Calculated properties

FeCuGe [Cmcm] (constrained to the FeCuSi lattice) was studied in GAM, where its calculated band gap equals 0.00 eV.

InBPSb [P3m1] was studied in DFT (PBEsol), where its lowest optical phonon at the zone centre (negative if imaginary) equals 54.17 cm⁻¹.

Within PET-OMAD-S (machine-learned potential), Sr$_2$AgBi [P4/mmm] (P4/mmm (form 1) before relaxation) is found to have a shear modulus (Hill average) of 13.98 GPa, a Young's modulus (Hill average) of 36.53 GPa, an elastic constant C11 of 41.29 GPa, an elastic constant C12 of 27.29 GPa, an elastic constant C13 of 22.11 GPa and an elastic constant C33 of 58.35 GPa.

Zn$_3$Se$_2$Te [I-4m2] was studied in MN15-L, where its onset of strong absorption (10 per μm) equals 3.192 eV, its reflectance at 589 nm equals 23.36 %, its refractive index at 589 nm equals 2.860, its extinction coefficient at 589 nm equals 0.161, its refractive index at 193 nm equals 1.823 and its extinction coefficient at 193 nm equals 2.265.

Within DFT (PBEsol), Hf$_4$NiGa [P4/mcc] is found to have a density of states within about 0.4 eV of the Fermi level of 1.126 states/eV per atom.

HgTl$_2$PbBr$_4$ [C2/m] was studied in rev-vdW-DF2 (remark: doubtful: it includes the strain energy of another functional's geometry), where its energy of formation equals -0.94 eV per atom.

CaLaRu$_4$Ge$_4$ [P4/mmm] was studied in r2SCAN meta-GGA, where its energy of formation equals -0.65 eV per atom.

FeCo$_3$Zn$_4$ [P4/mmm] ((001)-plane biaxial strain: +3%, cell clamped out of plane) was studied in r2SCAN meta-GGA, where its mean distance to the nearest neighbour equals 2.606 Å, its shortest distance from Zn to its first shell of neighbours equals 2.591 Å and its longest distance from Zn to its first shell of neighbours equals 2.693 Å.

In3Se2S [P3m1] was studied in HSE06+D3(BJ), where its mean electron mass equals 0.14 electron masses.

Pt5NiAu4 [P4/mmm] was studied in PET-OMat-S (machine-learned potential), where its volume equals 16.0 Å³ per atom.

Ir$_3$CuAl$_4$ [I4/mmm] (I4/mmm-ordered, unlike-pair fraction 50%) was studied in r2SCAN meta-GGA, where its volume equals 13.4 Å³ per atom.

Within TM, rutile molybdenum(IV) oxide is found to have a calculated band gap of 0.00 eV.

Within DFT (PBEsol), Y3SiN [Cmcm] (-1% biaxial strain in the (001) plane) is found to have a density of states within about 0.2 eV of the Fermi level of 0.896 states/eV per atom, an energy relative to the unstrained cell of 2.206 meV/atom and a mean in-plane stress, positive in tension of -1.587 GPa.

VReSe$_2$Te$_2$ [P-6m2] was studied in rev-vdW-DF2, where its density of states within about 0.2 eV of the Fermi level equals 0.610 states/eV per atom, its spin polarisation near the Fermi level equals -23.96 % and its largest spin moment on one atom equals 0.773 μB.

MoCo$_2$Ni [P4/mmm] was studied in vdW-DF-C09, where its mean Fermi velocity equals 2.151 10⁵ m/s.

C6H18Cr2N12 [R-3] (+1.6% uniaxial strain along [1-100]) was studied in rVV10 (remark: doubtful), where its mean electron mass equals 4.96 electron masses.

Within r2SCAN meta-GGA, VCu$_6$In [P4/mmm] (constrained to the VPd$_6$In lattice) is found to have a density of states within about 0.2 eV of the Fermi level of 0.399 states/eV per atom, a spin polarisation near the Fermi level of -14.33 % and a largest spin moment on one atom of 2.268 μB.

Within DFT (PBEsol), hexagonal La2O3 [P-3m1] (-1% biaxial strain in the (11-20) plane) is found to have an energy relative to the unstrained cell of 1.684 meV/atom and a mean in-plane stress, positive in tension of -1.560 GPa.

EuHg [Pm-3m] was studied in N12, where its density of states within about 0.4 eV of the Fermi level equals 1.929 states/eV per atom, its spin polarisation near the Fermi level equals 70.37 % and its largest spin moment on one atom equals 6.670 μB.

Within r2SCAN meta-GGA, Rh$_6$Pt [C2/m] (uniaxial strain ε = +0.8% along [010]) is found to have a volume of 14.0 Å³ per atom.

Within r2SCAN meta-GGA, Cu$_4$In$_3$Bi [Cm] is found to have a density of states within about 0.4 eV of the Fermi level of 0.333 states/eV per atom and an energy relative to the Pmm2 order of -7.086 meV/atom.

Within r2SCAN meta-GGA, NbMoGa6 [P4/mmm] is found to have a volume of 15.4 Å³ per atom.

Hf$_3$ZrSe$_3$Te$_5$ [P3m1] (P = 3 GPa) was studied in optPBE-vdW, where its volume equals 27.2 Å³ per atom.

Within r2SCAN meta-GGA, Hf$_6$ScGaN [F-43m] is found to have a density of 11.51 g/cm³, a mean distance to the nearest neighbour of 2.440 Å, a lattice constant a of 8.846 Å and a mean distance from the Sc site to its 12 nearest neighbours of 3.128 Å.

In the lab, KTaO3 (Pm-3m) shows a band gap of 3.6 eV (n-type). Within SCAN, cubic perovskite potassium tantalum oxide ((110) in-plane biaxial strain of +0.5%) is found to have a calculated band gap of 2.55 eV.

Within r2SCAN meta-GGA, TaV2Ge2 [P4/mbm] (-1% uniaxial strain along [100]) is found to have a density of states within about 0.2 eV of the Fermi level of 0.673 states/eV per atom, an energy relative to the unstrained cell of -2.127 meV/atom and a uniaxial stress, positive in tension of 0.593 GPa.

Sn$_2$BiSbTe$_5$ [P1] was studied in r2SCAN meta-GGA, where its lattice constant a equals 7.705 Å, its lattice constant b equals 7.716 Å, its lattice constant c equals 11.79 Å, its density equals 6.399 g/cm³ and its mean distance to the nearest neighbour equals 2.978 Å.

Within rVV10, VSn$_2$Se$_6$ [P-31m] (remark: not the ground state; doubtful) is found to have a volume of 25.3 Å³ per atom.

Mg$_3$Hg$_3$Se$_4$Te$_2$ [P3m1] was studied in PET-OMAD-S+D3(BJ) (machine-learned potential), where its volume equals 28.5 Å³ per atom.

Within GW (G0W0@r2SCAN), In$_4$Al$_2$P$_3$Sb$_2$As [R3] ((10-10) in-plane biaxial strain of -1.5%) is found to have a calculated band gap of 0.53 eV.

Within r2SCAN+rVV10, B4N2PSb [Cm] is found to have a shortest distance from B to its first shell of neighbours of 1.412 Å and a longest distance from B to its first shell of neighbours of 1.551 Å.

W$_5$Te$_8$ [C2/m] was studied in optB88-vdW, where its calculated band gap equals 0.00 eV.